Simulation summary

PET-OMat-S (machine-learned potential) predicts that a CoFePt<sub>2</sub>(110) slab (#47) (8.8 Å thick film) has a surface energy of 1.73 J m⁻².
SCAN gives Cd at the Cu position (CdCu) in Al<sub>4</sub>CuPt (#123) (1 out of 4) (remark: doubtful: it includes the strain energy of another functional's geometry) a ΔE<sub>sub</sub> of 1.13 eV.
Measurements on ZnO (hexagonal) find a band gap of 3.3 eV (4 K, direct). HSE06@PBE gives BCT-zinc monoxide a calculated energy band gap of 2.58 eV.
r²SCAN predicts that TaSnSe4 (P2/m) (remark: doubtful: it includes the strain energy of another functional's geometry) has an E<sub>f</sub> of -0.63 eV per atom.
GGA-PBE gives a molybdenum diphosphide(010) slab (#36) (22.3 Å thick film) a workfunction of 4.80 eV.
TPSS predicts that the neutral Si vacancy (VSi) (site 3 of 4) in CGe<sub>5</sub>Si<sub>6</sub> (#8) (36-atom supercell) has a calculated occupied-unoccupied gap of 0.000 eV.
GGA-PBE gives an Al<sub>2</sub>Ga<sub>3</sub>P<sub>5</sub>(11-20) slab (#160) (3.9 Å thick film) a surface energy of 0.62 J m⁻².
PBE+D3(BJ) predicts that 4H-stannic sulfide has a hole effective mass (harmonic mean over directions) of 0.756 m_0.
r²SCAN predicts that a BaPt<sub>2</sub>Sb<sub>6</sub>Sr(110) slab (#38) (10.6 Å thick film) (remark: doubtful) has a DOS near E<sub>F</sub> (about ±0.2 eV) of 0.429 states/eV per atom.
PBE+D3(BJ) predicts that an aluminium antimonide(110) slab (8.7 Å thick film) (remark: doubtful: it includes the strain energy of another functional's geometry) has a surface energy of 0.77 J m⁻².
MACE-MPA-0+D3(BJ) (machine-learned potential) gives InGa3O6 (R3) a cell volume per atom of 10.5 Å³ per atom.
rev-vdW-DF2 predicts that a nanosheet of AlGe<sub>2</sub>SbSe<sub>5</sub> (#156) (1L nanosheet) (remark: doubtful) has a valence band maximum below the vacuum level of 5.86 eV.
LDA+U predicts that Br<sub>2</sub>NiO<sub>2</sub>Ti (#25) has a maximum local spin moment of 1.615 Bohr magnetons.
PBE+D3 predicts that the (100) surface of In4GaP2As3 (Imm2) (8.5 Å film) has a valence band maximum below the vacuum level of 5.01 eV.
GGA-PBEsol gives a L21 AlAu<sub>2</sub>Mn(110) slab (4.4 Å thick film) an average nearest-neighbour interatomic distance of 2.695 Å, a slab thickness between the outermost nuclei of 2.300 Å and a shortest interatomic distance d<sub>min</sub> of 2.674 Å.
r²SCAN gives vanadium at the Re position in ReSiTi (#157) (1 out of 9) a DOS near E<sub>F</sub> (about ±0.4 eV) of 0.392 states/eV per atom.